Cr₃AlB₄(001) surface (space group Pmmm, #47) | DFT-r2SCAN | work function Φ: 4.00 eV
Cu₂GeTe₃(100) surface (space group Imm2, #44) | r2SCAN+rVV10 | work function Φ: 5.00 eV
CaRh3B2 (space group P6/mmm), (21-30) surface | DFT-r2SCAN | work function Φ: 3.55 eV
Dy2AsSe (space group Pmmn), (001) surface | r2SCAN+rVV10 | work function Φ: 2.69 eV
LiPt (space group P-6m2), (0001) surface | DFT-r2SCAN | work function Φ: 2.63 eV
ScPd₄Au₄(210) surface (space group I4/mmm, #139) | DFT-r2SCAN | work function Φ: 4.82 eV
PrMn₂Ge₂(103) surface (space group I4/mmm, #139) | DFT-r2SCAN | work function Φ: 3.77 eV
Sc₂Mn₃Co(112) surface (space group Cmcm, #63) | DFT-r2SCAN | work function Φ: 3.41 eV
MoZnAl2 (space group I4/mmm), (101) surface | DFT-r2SCAN | work function Φ: 4.64 eV
Nb₅Ge₄(011) surface (space group Pnma, #62) | DFT-r2SCAN | work function Φ: 4.50 eV
Y₂AlH₂(190) surface (space group Cmcm, #63) | DFT-r2SCAN | work function Φ: 3.22 eV
Fe₇Co₄Ga(12̄0) surface (space group P1̄, #2) | DFT-r2SCAN | work function Φ: 4.80 eV
Y₃Ag₃Ga₈(100) surface (space group Immm, #71) | DFT-r2SCAN | work function Φ: 4.28 eV
Sc₃S(011) surface (space group Cmcm, #63) | r2SCAN+rVV10 | work function Φ: 3.61 eV
LaZnGa3 (space group I4mm), (110) surface | DFT-r2SCAN | work function Φ: 3.68 eV
WRh(111) surface (space group Pmma, #51) | DFT-r2SCAN | work function Φ: 4.77 eV
Ti₂Ta₂In(011̄5) surface (space group R3̄m, #166) | DFT-r2SCAN | work function Φ: 4.30 eV
Sc₅Rh₂Ga₄(010) surface (space group Pbam, #55) | DFT-r2SCAN | work function Φ: 3.63 eV
PtAg₃(111) surface (space group Pm3̄m, #221) | DFT-r2SCAN | work function Φ: 4.68 eV
Mo6GaGe (space group Pm-3), (201) surface | DFT-r2SCAN | work function Φ: 4.48 eV
CaIr2B2 (space group Fddd), (111) surface | DFT-r2SCAN | work function Φ: 3.47 eV
CaMgAl(031) surface (space group Imma, #74) | DFT-r2SCAN | work function Φ: 3.18 eV
PrCo₂Ge₂(116) surface (space group I4/mmm, #139) | DFT-r2SCAN | work function Φ: 3.91 eV
PrNiSi2 (space group Cmcm), (131) surface, no spin | DFT-r2SCAN | work function Φ: 3.70 eV
BaAu₂Ga₂(302) surface (space group Pnma, #62) | DFT-r2SCAN | work function Φ: 3.38 eV
L12 NiPd₃(221) surface | DFT-r2SCAN | work function Φ: 4.69 eV
Ti₄N₅(100) surface (space group I4/m, #87) | DFT-PBEsol | work function Φ: 4.32 eV
NaCl-type LaSb(100) surface | r2SCAN+rVV10 | work function Φ: 3.92 eV
HfCo₂Al₅(101) surface (space group I4/mmm, #139) | DFT-r2SCAN | work function Φ: 4.55 eV
VMo(101) surface (space group Cmmm, #65) | DFT-r2SCAN | work function Φ: 4.02 eV
Ba₂AgScO₄(001) surface (space group P4/mmm, #123) | DFT-r2SCAN | work function Φ: 3.77 eV
Sc₅Pd₂Ga₅(010) surface (space group Immm, #71) | DFT-r2SCAN | work function Φ: 3.84 eV